First-principles data

When Ba6AgIn3 [P21/m] is calculated with r2SCAN+rVV10, the volume is 38.8 Å³ per atom.
We ran DFT (r2SCAN) on Fe2Rh5Ge [Pbam] and found that its bulk modulus is 226 GPa.
When BaMoSiO6 [Fddd, orthorhombic] is calculated with hybrid DFT (HSE06), the formation energy is -2.57 eV per atom.
When Ba9Sn3O2 [P-3m1, trigonal] is calculated with DFT (r2SCAN) (remark: the magnetic order is undecided), the magnetic moment is 0.08 μB per atom.
We ran r2SCAN+rVV10 on Sr2NBr (strontium nitride bromide) [R-3m, rhombohedral] and found that its density is 4.62 g/cm³, its energy above competing phases is -117 meV/atom and its cohesive energy is 4.09 eV/atom.
We ran DFT (r2SCAN) on Zn3BeS4 [I-42m, tetragonal] and found that its density is 3.81 g/cm³, its energy above competing phases is 11 meV/atom and its cohesive energy is 3.52 eV/atom.
We ran the study of adsorption in HSE06 (starting from r2SCAN+rVV10's structures) on the (0001) surface plane of AlGeTe [R-3m, rhombohedral] (remark: at this coverage) and found that its adsorption energy of H by HSE06 is 1.42 eV.
We ran DFT (r2SCAN) on Sc2Mn3Co [Cmcm, orthorhombic] and found that its formation energy is -0.16 eV per atom.
When BiTiNbO6 [Pna21, orthorhombic] is calculated with r2SCAN+U, the shear modulus is 79 GPa and the Young's modulus is 198 GPa.
We ran DFT (r2SCAN) on NdOs2GeC [Cmcm, orthorhombic] and found that its shear modulus is 84 GPa and its Young's modulus is 220 GPa.
We ran r2SCAN+rVV10 on BaYCuSe3 [Cmcm, orthorhombic] and found that its binding energy of a hydrogen-like acceptor is 58.8 meV, its orbital radius of a hydrogen-like acceptor is 8.6 Å, its binding energy of a hydrogen-like donor is 53.0 meV, its orbital radius of a hydrogen-like donor is 9.7 Å and its static permittivity that screens a point charge is 14.2.
Experimentally, SrTa2O6 (orthorhombic, Pnma) has a band gap of 4.4 eV. We ran hybrid DFT (HSE06) on SrTa2O6 (strontium metatantalate) [Pm-3, cubic] and found that its calculated band gap is 3.58 eV.
When CrHf15O32 [P1, triclinic] is calculated with DFT (r2SCAN) (remark: the magnetic order is undecided), the largest atomic moment is 1.67 μB, the magnetisation is 0.04 T and the lead of parallel spins over the best other order is 0.0 meV per magnetic atom.
When the (010) surface plane of ScZn11Al [Imm2, orthorhombic] is calculated with DFT (r2SCAN), the work function is 4.37 eV.
When the (001) surface plane of U2Pt3Al [C2/m, monoclinic] is calculated with DFT (r2SCAN), the surface energy is 1.35 J/m².
We ran the study of a defect (r2SCAN+rVV10, against HSE06's band edges) on a Ni interstitial in wurtzite indium monoarsenide and found that its defect's formation energy in mid-gap, under the growth that favours it is 1.52 eV and its interstitial's formation energy in mid-gap, from its element is 1.30 eV.
When Ta2Al4C5 [R-3m] is calculated with the RPA on formation and cohesion (on r2SCAN's orbitals), the formation energy by the RPA is -0.40 eV per atom and the cohesive energy by the RPA is 6.26 eV per atom.
We ran r2SCAN+rVV10 on Sc5Bi4Te [I4/m, tetragonal] and found that its volume is 26.4 Å³ per atom.
We ran the study of adsorption in HSE06+D4 (starting from r2SCAN's structures) on the (0001) surface plane of Cu3Si (tricopper silicide) [P63/mmc, hexagonal] and found that its adsorption energy of S by HSE06+D4 is -1.14 eV.
We ran hybrid DFT (HSE06) on ScIn3S6 [R-3, rhombohedral] and found that its calculated least direct gap is 2.29 eV.
When Ti40Ga10PN20 [Amm2] (no spin) is calculated with DFT (r2SCAN), the volume is 12.5 Å³ per atom.
We ran DFT (r2SCAN) on Er2PdGa3 [Cm, monoclinic] (remark: 4f moments left out) and found that its magnetic moment is 0.00 μB per atom.
We ran optB86b-vdW on 1T-SiTe2 [P-3m1] and found that its formation energy is 0.06 eV per atom.
We ran a search for surface states (r2SCAN) on Be2GeSiN4 [Pc, monoclinic] (remark: may differ on a face or cut of like energy) and found that its calculated semilocal surface band gap is 3.02 eV.
We ran r2SCAN, against HSE06's band edges on a N atom occupying an O lattice site in Li5TaO5 [C2/m, monoclinic] and found that its defect's donor level, below the conduction-band bottom is 3.81 eV, its defect's deepest level, from the nearer band edge is 1.83 eV and its dopant acceptor level above the valence-band top is 1.83 eV.
We ran DFT (r2SCAN) on Lu3Zr4N8 [C2/m] and found that its volume is 13.2 Å³ per atom.
When LiHfAl6 [P4/mmm, tetragonal] is calculated with DFT (r2SCAN), the density is 4.40 g/cm³, the energy above competing phases is 13 meV/atom, the cohesive energy is 3.94 eV/atom and the states at Fermi level is 0.33 per eV per atom.
We ran DFT (r2SCAN) on CuMg2InS4 [Pmn21] and found that its density is 3.35 g/cm³, its energy above competing phases is 28 meV/atom and its cohesive energy is 3.82 eV/atom.
When Al35RuN36 [P3m1, trigonal] is calculated with DFT (r2SCAN), the volume is 10.5 Å³ per atom.
We ran DFT (r2SCAN) on La2Ga3Sn3 [Pmmm, orthorhombic] and found that its shear modulus is 30 GPa and its Young's modulus is 76 GPa.
We ran DFT (r2SCAN) on BaBe(PO4)F [Cc] and found that its magnetic moment is 0.00 μB per atom.
When the (10-10) surface plane of CaNi5 [P6/mmm, hexagonal] (spin-unpolarized) is calculated with DFT (r2SCAN), the surface energy is 1.87 J/m².